[harmonic transition-state theory on rev-vdW-DF2] reaction HCOOH* → HCO* + OH* on Rh(111) precovered with 1.3 hfac per nm², 1.57 nm² cell, hfac: hexafluoroacetylacetonate (remark: this method missed its lab check on clean surfaces' barriers; the barrier may be too high, as the path starts above the reactants' lowest state; any barrier to entering the layer is left out): log10 γ (reaction probability per gas-phase collision with the surface, no blocking by the layer, 300 °C) = -1.9
[rev-vdW-DF2] the reaction Hf(N(CH3)2)4(NH2)* → Hf(N(CH3)2)4(NH)* + H* on Hf/N-terminated HfN(100) (remark: this method puts whole depositions too far uphill): Δ_rE for separately adsorbed species = -0.53 eV
[DFT-r2SCAN] zinc blende AsGa, complex formed by C replacing As and Te replacing As, q = 0: Ga Bader charge averaged over 2 atoms located 5.1 Å from the center of the defect = 0.67 e, As Bader charge averaged over 4 atoms located 5.2 Å from the center of the defect = -0.68 e, Q_As (Bader, single atom at r = 5.9 Å from the defect centre) = -0.67 e, Q_As (Bader, single atom at r = 6.1 Å from the defect centre) = -0.66 e
[DFT-r2SCAN] barium titanium oxide (BaTiO₃) [#99], (101) face, tetragonal perovskite structure, 17.2 Å slab, relaxed in the 1×1 cell, cut between atomic planes 0.05 Å apart, with O outermost on both sides, on one of the slab's two faces, for the O atom 1.15 Å below the outermost atom (remark: in r2SCAN the structure is unstable, or nearly so, even before it's strained; may depend on the slab's thickness): outward displacement from the ideal bulk position = -0.07 Å, displacement parallel to the surface from the ideal bulk site = 0.06 Å, Bader charge = -1.33 e, minimum O-Ti distance = 2.026 Å
[DFT-r2SCAN] InAs [F-43m], in compression along [111], other stresses relaxed (remark: past the first instability in r2SCAN): ε_trans (⊥ load, ⊥ [11̄0]) at ε_axial = −20% = 6.1 %, ε_trans (⊥ load, ⊥ [11̄0]) at ε_axial = −22% = 6.9 %, ε_trans (⊥ load, ⊥ [11̄0]) at ε_axial = −24% = 7.6 %, ε_trans (⊥ load, ⊥ [11̄0]) at ε_axial = −26% = 8.6 %
[rev-vdW-DF2] bare (0001) surface of β-Si₃N₄, band of the antisymmetric deformation of CH3 bonded to Si (mixed with the umbrella of CH3 bonded to N; 5 modes per cell) at the reacting site after the step SiMe3(NMe2) → SiMe3* + NMe2*, cell area 1.5 nm² (remark: not checked against measurements; the product may have lower forms): infrared intensity I_⊥ (per cell, field perpendicular to the surface plane) = 6.2 km/mol
[r²SCAN+rVV10] Eu-doped monoclinic ZrO₂ (P21/c) with Eu on 6.25% of cation sites and charge-compensating vacancies on 1.56% of O sites, cell and ions relaxed to zero stress, single Zr₃₀Eu₂O₆₃ SQS cell: mean static relative permittivity at constant strain = 19.5, ε_min^S (static, smallest principal value) = 16.4, intermediate principal low-frequency dielectric constant at constant strain, ionic plus electronic = 20.2, maximum principal static dielectric constant, strain-clamped = 22.0
[DFT-HSE06] 4H-CSi, complex formed by N replacing C and O replacing C, one C(h) and one C(k) site, total magnetic moment 0 μB in charge state +1 and 1 μB in charge state 0, metastable configuration for charge +1 (remark: one charge is never the lowest (negative U); other motions may carry the capture; from an extrapolated curve; such barriers missed their lab check, and real ones can be far lower): Marcus barrier for hole capture in charge state 0 = 1.13 eV
[ωB97M-V//r²SCAN+rVV10] HBr on clean amorphous HfO₂, coverage 0.84 per nm², reacted: split into Br (on Hf) and H (on O), 1 Br-H bond opened (remark: not checked against measurements; one small patch, and a learned potential made the glass; other products may be lower): energy change on reactive adsorption of the gas-phase molecule (negative if exothermic) = -2.85 eV
[PBEsol on HSE06 geometries] amorphous HfO₂/amorphous InGaZnO₄ heterostructure, interstitial H (charge +1; 5.8 Å into the amorphous InGaZnO4 from the interface; nearest its centre are H at 0.0 Å, O at 1.0 Å and O at 1.8 Å) in a stack (remark: atoms' shifts narrowly missed their lab check; one small model of the interface): defect-induced initial-state O 1s core-level shift for one atom 3.3 Å from the defect center = 0.38 eV, defect-induced initial-state Ga 2p core-level shift for one atom 3.4 Å from the defect center = 0.18 eV, defect-induced initial-state O 1s core-level shift for one atom 3.4 Å from the defect center = 0.18 eV, defect-induced initial-state O 1s core-level shift for one atom 3.7 Å from the defect center = 0.33 eV
[DFT-r2SCAN] amorphous mixed oxide of indium, gallium and zinc in the atomic proportions 2:3:1, O atom (bonded to 2 In, 1 Ga and 1 Zn at 1.93 to 2.40 Å), defect-free, melt-quenched sample 7 (remark: such values missed their lab check; a learned potential made the glass): ¹⁷O quadrupolar coupling constant C_Q = -2.27 MHz, EFG tensor asymmetry = 0.75
[DFT-r2SCAN] W occupying Ru sites at a symmetric tilt boundary in CsCl-type RuAl (Σ = 5, boundary plane (210), tilt axis [001]), number of solute atoms per unit GB area = 0.84 nm⁻² (remark: not checked against measurements): lowest segregation energy relative to the same kind of site in bulk RuAl (negative if bound) = -1.84 eV